Calculated properties

With r2SCAN meta-GGA, we obtain for La₅Sn₃As (space group P6₃/mcm) a colour CIELAB (L*) of 73, a colour CIELAB (a*) of -3, a colour CIELAB (b*) of 4 and a colour CIELAB (C*) of 5. With r2SCAN meta-GGA, we obtain for AuSnSe₂ (space group R-3m) a colour CIELAB (L*) of 75, a colour CIELAB (a*) of -3, a colour CIELAB (b*) of -13 and a colour CIELAB (C*) of 13. With r2SCAN meta-GGA, we obtain for Sr3CaPd (space group C2/m) a colour CIELAB (L*) of 85, a colour CIELAB (a*) of -2, a colour CIELAB (b*) of 11 and a colour CIELAB (C*) of 11. With r2SCAN meta-GGA, we obtain for RhRuSe4 (space group P21/c) a colour CIELAB (L*) of 74, a colour CIELAB (a*) of -1, a colour CIELAB (b*) of -2 and a colour CIELAB (C*) of 2. With r2SCAN meta-GGA, we obtain for Ta₄Nb₃Zn (space group P4/mmm) a colour CIELAB (L*) of 80, a colour CIELAB (a*) of 1, a colour CIELAB (b*) of 7 and a colour CIELAB (C*) of 8. With r2SCAN meta-GGA, we obtain for Nb₄AuB₂S (space group P-6m2) a colour CIELAB (L*) of 72, a colour CIELAB (a*) of 7, a colour CIELAB (b*) of -5 and a colour CIELAB (C*) of 8. Calculations on Ba₂AgIn₄Ga₃ (space group P-4m2) with r2SCAN meta-GGA yield a colour CIELAB (L*) of 81, a colour CIELAB (a*) of 2, a colour CIELAB (b*) of -1 and a colour CIELAB (C*) of 2. Calculations on Hf3Fe2In (space group P4/mmm) with r2SCAN meta-GGA yield a colour CIELAB (L*) of 76, a colour CIELAB (a*) of 0.00, a colour CIELAB (b*) of -2 and a colour CIELAB (C*) of 2. Calculations on YPd₃As₂ (space group P-3m1) with r2SCAN meta-GGA yield a colour CIELAB (L*) of 68, a colour CIELAB (a*) of 3, a colour CIELAB (b*) of 0.00 and a colour CIELAB (C*) of 3. With r2SCAN meta-GGA, we obtain for Y4GePS2 (space group P2/m) a colour CIELAB (L*) of 61, a colour CIELAB (a*) of 2, a colour CIELAB (b*) of 1 and a colour CIELAB (C*) of 2. With r2SCAN meta-GGA, we obtain for Ba₃Al₂Sn₄ (space group C2/m) a colour CIELAB (L*) of 76, a colour CIELAB (a*) of 0.00, a colour CIELAB (b*) of -4 and a colour CIELAB (C*) of 4. Calculations on AuP₂ (space group C2/c) with r2SCAN meta-GGA yield a colour CIELAB (L*) of 69, a colour CIELAB (a*) of -3, a colour CIELAB (b*) of -8 and a colour CIELAB (C*) of 8. With r2SCAN meta-GGA, we obtain for ScCo₂P₂ (space group P4/nmm) a colour CIELAB (L*) of 75, a colour CIELAB (a*) of -2, a colour CIELAB (b*) of 0.00 and a colour CIELAB (C*) of 2. Calculations on MgPt₄Ga₂Al (space group R-3m) with r2SCAN meta-GGA yield a colour CIELAB (L*) of 79, a colour CIELAB (a*) of -1, a colour CIELAB (b*) of 8 and a colour CIELAB (C*) of 8. Calculations on YPdP (space group P6₃/mmc) with r2SCAN meta-GGA yield a colour CIELAB (L*) of 75, a colour CIELAB (a*) of -1, a colour CIELAB (b*) of 10 and a colour CIELAB (C*) of 10. Calculations on MgTiRh₂ (space group Fm-3m) with r2SCAN meta-GGA yield a colour CIELAB (L*) of 74, a colour CIELAB (a*) of -4, a colour CIELAB (b*) of -6 and a colour CIELAB (C*) of 7.